Computed values

Within the study of doping limits (r²SCAN+rVV10, against HSE06's band edges), Cs2MgSe2 in Ibam is found to have a p-type pinning energy relative to the VBM of -0.09 eV and an E_CBM − E_pin for n-type doping of -0.06 eV.
Within the study of doping limits (r²SCAN+rVV10, against HSE06's band edges), Li3MgBeAl7Sb4Te8 in P1 is found to have a p-type pinning energy relative to the VBM of 0.73 eV, an E_CBM − E_pin for n-type doping of 0.80 eV and a lower of the two doping limits, each measured into the gap from its band edge of 0.73 eV.
Within the study of doping limits (r²SCAN, against HSE06's band edges), Zn4PS2Br in I-4 is found to have a p-type pinning energy relative to the VBM of 1.17 eV, an E_CBM − E_pin for n-type doping of 1.18 eV and a lower of the two doping limits, each measured into the gap from its band edge of 1.17 eV.
ErCuO2 in R-3m was studied in the study of doping limits (r²SCAN, against HSE06's band edges), where its p-type pinning energy relative to the VBM equals -0.07 eV and its E_CBM − E_pin for n-type doping equals 1.66 eV.
BaZn2P2 in I4/mmm was studied in the study of doping limits (r²SCAN, against HSE06's band edges), where its p-type pinning energy relative to the VBM equals -0.43 eV and its E_CBM − E_pin for n-type doping equals -0.47 eV.
Ba6SrO7 in R-3 was studied in the study of doping limits (r²SCAN, against HSE06's band edges), where its p-type pinning energy relative to the VBM equals 0.38 eV and its E_CBM − E_pin for n-type doping equals -0.62 eV.
chalcopyrite MgSnSb2 was studied in the study of doping limits (r²SCAN+rVV10, against HSE06's band edges), where its p-type pinning energy relative to the VBM equals 0.14 eV and its E_CBM − E_pin for n-type doping equals 0.02 eV.
Within the study of doping limits (r²SCAN, against HSE06's band edges), Li4MgN2 in C2/m is found to have a p-type pinning energy relative to the VBM of 1.19 eV, an E_CBM − E_pin for n-type doping of 0.24 eV and a lower of the two doping limits, each measured into the gap from its band edge of 0.24 eV.
InGa3Te4 in Pm was studied in the study of doping limits (r²SCAN+rVV10, against HSE06's band edges), where its p-type pinning energy relative to the VBM equals -0.39 eV and its E_CBM − E_pin for n-type doping equals 0.12 eV.
tin sesquioxide (Sn2O3) in Pca21 was studied in the study of doping limits (r²SCAN+rVV10, against HSE06's band edges), where its p-type pinning energy relative to the VBM equals -0.01 eV, its E_CBM − E_pin for n-type doping equals -0.10 eV and its lower of the two doping limits, each measured into the gap from its band edge equals -0.10 eV.
Within the study of doping limits (r²SCAN, against HSE06's band edges), tetragonal barium peroxide in I4/mmm is found to have a p-type pinning energy relative to the VBM of 0.42 eV.
zinc silicate phase II was studied in the study of doping limits (r²SCAN, against HSE06's band edges), where its p-type pinning energy relative to the VBM equals 1.05 eV and its E_CBM − E_pin for n-type doping equals -0.51 eV.
Within the study of doping limits (r²SCAN+rVV10, against HSE06's band edges), Zr2GeAsS4 in P-3m1 is found to have a p-type pinning energy relative to the VBM of -0.41 eV and an E_CBM − E_pin for n-type doping of -0.46 eV.
Within the study of doping limits (r²SCAN+rVV10, against HSE06's band edges), Ga8Te3S5 in R3m is found to have a p-type pinning energy relative to the VBM of -0.57 eV and an E_CBM − E_pin for n-type doping of -0.16 eV.
Within the study of doping limits (r²SCAN, against HSE06's band edges), orthorhombic strontium plumbate in Pnma is found to have a p-type pinning energy relative to the VBM of 1.07 eV and an E_CBM − E_pin for n-type doping of -1.25 eV.
W(N3)6 in P-3 was studied in the study of doping limits (r²SCAN+rVV10, against HSE06's band edges), where its p-type pinning energy relative to the VBM equals 2.68 eV.
BaAc4P4S in I4/m was studied in the study of doping limits (r²SCAN, against HSE06's band edges), where its p-type pinning energy relative to the VBM equals 0.74 eV and its E_CBM − E_pin for n-type doping equals -0.57 eV.
Within the study of doping limits (r²SCAN+rVV10, against HSE06's band edges), chalcopyrite cadmium germanium arsenide is found to have a p-type pinning energy relative to the VBM of -0.31 eV and an E_CBM − E_pin for n-type doping of -0.50 eV.
ordered Mg0.75Hg0.25Se in Pmn21 was studied in the study of doping limits (r²SCAN+rVV10, against HSE06's band edges), where its p-type pinning energy relative to the VBM equals 0.29 eV, its E_CBM − E_pin for n-type doping equals 0.08 eV and its lower of the two doping limits, each measured into the gap from its band edge equals 0.08 eV.
InAl3N4 in Pmn21 was studied in the study of doping limits (r²SCAN, against HSE06's band edges), where its p-type pinning energy relative to the VBM equals 0.20 eV, its E_CBM − E_pin for n-type doping equals -0.53 eV and its higher of the two doping limits, each measured into the gap from its band edge equals 0.20 eV.
Within the study of doping limits (r²SCAN, against HSE06's band edges), Bi4Au2O9 in P-421c is found to have a p-type pinning energy relative to the VBM of 0.98 eV and an E_CBM − E_pin for n-type doping of 0.98 eV.
Within the study of doping limits (r²SCAN, against HSE06's band edges), AcB3C3 in Pm-3n is found to have a p-type pinning energy relative to the VBM of -0.51 eV and an E_CBM − E_pin for n-type doping of 0.91 eV.
LiCu3Zr2O6 in C2/m was studied in the study of doping limits (r²SCAN, against HSE06's band edges), where its p-type pinning energy relative to the VBM equals 0.57 eV and its E_CBM − E_pin for n-type doping equals 1.91 eV.
Within the study of doping limits (r²SCAN+rVV10, against HSE06's band edges), CaMgW2N4 in P-3m1 is found to have a p-type pinning energy relative to the VBM of -1.73 eV and an E_CBM − E_pin for n-type doping of 1.27 eV.
Si5As3H in P-3m1 was studied in the study of doping limits (r²SCAN+rVV10, against HSE06's band edges), where its p-type pinning energy relative to the VBM equals -0.24 eV, its E_CBM − E_pin for n-type doping equals -0.40 eV and its lower of the two doping limits, each measured into the gap from its band edge equals -0.40 eV.
K2Hg3S4 in Pbcn was studied in the study of doping limits (r²SCAN+rVV10, against HSE06's band edges), where its p-type pinning energy relative to the VBM equals 0.46 eV, its E_CBM − E_pin for n-type doping equals 0.46 eV and its lower of the two doping limits, each measured into the gap from its band edge equals 0.46 eV.
tellurium trioxide (TeO3) in Cmcm was studied in the study of doping limits (r²SCAN, against HSE06's band edges), where its p-type pinning energy relative to the VBM equals 1.20 eV and its E_CBM − E_pin for n-type doping equals -2.14 eV.
Within the study of doping limits (r²SCAN, against HSE06's band edges), Tl3InO6 in R3 is found to have a p-type pinning energy relative to the VBM of 1.17 eV and an E_CBM − E_pin for n-type doping of -2.63 eV.
Within the study of doping limits (r²SCAN, against HSE06's band edges), ilmenite-type magnesium metastannate is found to have a p-type pinning energy relative to the VBM of 2.02 eV and an E_CBM − E_pin for n-type doping of 0.07 eV.
Au4Hf3O8 in R-3m was studied in the study of doping limits (r²SCAN, against HSE06's band edges), where its p-type pinning energy relative to the VBM equals -0.36 eV and its E_CBM − E_pin for n-type doping equals 3.01 eV.
Within the study of doping limits (r²SCAN+rVV10, against HSE06's band edges), AuTi3Cl5 in Cm is found to have a p-type pinning energy relative to the VBM of -0.60 eV and an E_CBM − E_pin for n-type doping of 0.50 eV.
Within the study of doping limits (r²SCAN+rVV10, against HSE06's band edges), Mg10Sb2Te7 in C2 is found to have a p-type pinning energy relative to the VBM of 0.87 eV, an E_CBM − E_pin for n-type doping of 1.12 eV and a lower of the two doping limits, each measured into the gap from its band edge of 0.87 eV.